Computed values

Compound; Symmetry; System; Method; Remark; Result
Rh5Sc2B2Ge; P4/mbm; arsenic atom occupying a germanium lattice site (AsGe), 1 in 4; PBEsol; -; density of states within about 0.4 eV of the Fermi level 0.274 states/eV per atom
TiTa3Nb2Hf2C8; P1; -; r2SCAN+SOC; -; density of states within about 0.4 eV of the Fermi level 0.291 states/eV per atom
Sc5Se4; I4/m; Te substituting for Se, 1 in 12; r2SCAN+SOC; -; density of states within about 0.4 eV of the Fermi level 0.818 states/eV per atom
NiInAg2F8; P2/m; neutral vacant fluorine site (VF) (next to 1 In), 24-atom cell; rVV10; -; "density of states within about 0.4 eV of the Fermi level 0.394 states/eV per atom; spin polarisation near the Fermi level 1.69 %; net spin moment of the cell 3.014 μB; largest spin moment on one atom 1.453 μB"
Ru2GeSn; P4/mmm; neutral Ru-on-Sn antisite, 32-atom cell; PBEsol; -; density of states within about 0.4 eV of the Fermi level 0.504 states/eV per atom
VTi5C2N4; Cm; tungsten atom occupying a titanium lattice site (W_Ti) (site 4 of 5), 1 in 15; HSE06; -; density of states within about 0.4 eV of the Fermi level 0.291 states/eV per atom
HfSrSb2; R-3m; -; PBEsol; -; density of states within about 0.4 eV of the Fermi level 0.259 states/eV per atom
Ni2Pt2Co3Fe3; Pm; -; HSE06; doubtful: the cells may be in different spin or electronic states, so their differences needn't come from the stated change; "density of states within about 0.4 eV of the Fermi level 0.334 states/eV per atom; spin polarisation near the Fermi level -41.76 %; largest spin moment on one atom 3.295 μB"
MgCo2BiO6; R3; neutral Co-on-Mg antisite, 40-atom cell; PBEsol; -; "density of states within about 0.4 eV of the Fermi level 0.516 states/eV per atom; spin polarisation near the Fermi level -5.52 %; net spin moment of the cell 2.913 μB; largest spin moment on one atom 2.434 μB"
Ga5Ti2; P4/mbm; -; r2SCAN; -; density of states within about 0.4 eV of the Fermi level 0.518 states/eV per atom
VWO4; I41md; nitrogen atom occupying an oxygen lattice site (N_O) (next to 2 V and 1 W), 4.17% N; PBEsol; -; density of states within about 0.4 eV of the Fermi level 0.405 states/eV per atom
AlCu5Ni6; Immm; -; vdW-DF2; -; density of states within about 0.4 eV of the Fermi level 1.025 states/eV per atom
Pd2Ge3; Pnma; Co substituting for Pd (6-fold site), 12.5% Co; optB88-vdW; -; density of states within about 0.4 eV of the Fermi level 0.332 states/eV per atom
ordered Hf0.25Ti0.75Si; Pmc21; -; mBEEF; -; density of states within about 0.4 eV of the Fermi level 0.355 states/eV per atom
Sc4As3Te; Cmmm; zirconium atom occupying a scandium lattice site (ZrSc) (next to 5 As and 1 Te), 1 in 16; HISS; -; density of states within about 0.4 eV of the Fermi level 0.247 states/eV per atom
GaCa5Ge2; I4/mcm; neutral vacant gallium site (VGa), 32-atom cell; HSE06; -; density of states within about 0.4 eV of the Fermi level 0.426 states/eV per atom
hcp Ag; P63/mmc; -; PBEsol+D3; -; density of states within about 0.4 eV of the Fermi level 0.302 states/eV per atom
Ba2Au; P-3m1; Cd substituting for Au, 1 in 9; PBEsol; -; density of states within about 0.4 eV of the Fermi level 0.861 states/eV per atom
Sr3Ag2Ga7; C2/m; -; MS0; -; density of states within about 0.4 eV of the Fermi level 0.366 states/eV per atom
Pt7HfCa2P3; I-4m2; neutral calcium on the platinum site (CaPt) (site 3 of 4), 26-atom cell; PBEsol; -; density of states within about 0.4 eV of the Fermi level 0.360 states/eV per atom
IrTiGe; P-62c; neutral germanium on the iridium site (GeIr) (10-fold site), 36-atom cell; optB86b-vdW; -; density of states within about 0.4 eV of the Fermi level 0.521 states/eV per atom
Au6Pd3Mn2; C2/m; -; optPBE-vdW; -; "density of states within about 0.4 eV of the Fermi level 0.394 states/eV per atom; spin polarisation near the Fermi level -25.48 %; largest spin moment on one atom 3.904 μB"
Ti3Pd5; P4/mmm; Cd substituting for Pd (next to 5 Pd and 5 Ti), 20% Cd; LDA; -; density of states within about 0.4 eV of the Fermi level 0.960 states/eV per atom
AlMo2N; P63/mmc; neutral aluminum on the molybdenum site (AlMo), 32-atom cell; PBEsol; -; density of states within about 0.4 eV of the Fermi level 0.627 states/eV per atom
InCuGe2O6; R3; lead atom occupying a copper lattice site (PbCu), 1 in 4; r2SCAN; -; density of states within about 0.4 eV of the Fermi level 0.079 states/eV per atom
Pd5Au4Ag2; P-1; Pt substituting for Ag, 1 in 6; r2SCAN; -; density of states within about 0.4 eV of the Fermi level 0.729 states/eV per atom
Sn2Si5C; Pm; aluminum atom occupying a carbon lattice site (AlC), 1 in 4; PBEsol; -; density of states within about 0.4 eV of the Fermi level 0.225 states/eV per atom
BiIn2Sb3; P-6m2; -; PBEsol; -; density of states within about 0.4 eV of the Fermi level 0.527 states/eV per atom
TaRh2Al; I4/mmm; -; TASK; -; density of states within about 0.4 eV of the Fermi level 0.357 states/eV per atom
PtRh2Sc3; P4/mmm; -; PBEsol; -; density of states within about 0.4 eV of the Fermi level 0.513 states/eV per atom
Al3Ir2La; Cmcm; neutral lanthanum on the iridium site (LaIr), 24-atom cell; r2SCAN; -; density of states within about 0.4 eV of the Fermi level 0.403 states/eV per atom
TiHf5C3N3; P3m1; -; HISS; -; density of states within about 0.4 eV of the Fermi level 0.194 states/eV per atom